Simulation summary

* beta-cristobalite SiO2(110) slab (I-42d), d_slab = 5.3 Å: r2SCAN+D4 electron affinity 2.89 eV; vs experiment: SiO2 (amorphous): electron affinity 0.9 eV (298 K)